First-principles data

[rev-vdW-DF2//r2SCAN+rVV10] α-cristobalite SiO2(101) with 2.4 OSiMe3 and 2.4 OH per nm², reaction O-H* + SiMe3(NMe2) → O-SiMe3* + HNMe2 (first ligand exchange), 1.63 nm² cell (remark: not checked against measurements): adsorption energy before reaction (negative if bound) = -0.43 eV, reaction energy (from the separated reactants to the separated products) = -0.68 eV, reaction energy (from the separated reactants to the adsorbed products, before desorption) = -0.94 eV, desorption energy of the gaseous product = 0.26 eV
[rev-vdW-DF2//r2SCAN+rVV10] otherwise Cl-covered Si(001)-2×1, reaction AsH2C(CH3)3(g) → AsHC(CH3)3* + H* (dissociative adsorption) at the two atoms of one dimer (bare Si and bare Si), 2.36 nm² cell (remark: not checked against measurements): adsorption energy before reaction (negative if bound) = -1.66 eV, reaction energy (from the separated reactants to the product) = -2.34 eV
[ωB97M-V//r2SCAN+rVV10] hydrogen-covered silicon (001) 2×1 surface, reaction GeH4(g) + H* → GeH3* + H2(g) (exchange with a surface group; the molecule's Ge atom gives one of its own H atoms to the leaving group, and takes the surface's) at a surface Ge atom next to Ge, A = 2.36 nm² per surface cell (remark: not checked against measurements): adsorption energy before reaction (negative if bound) = -0.26 eV, reaction energy (from the separated reactants to the separated products) = -0.39 eV, reaction energy (from the separated reactants to the adsorbed products, before desorption) = -0.43 eV, desorption energy of the gaseous product = 0.04 eV